Calculations on B2 lithium fluoride (under 6 GPa pressure) with PBE+D4 yield an enthalpy referenced to the rock salt (B1) polymorph of 289.3 meV atom⁻¹.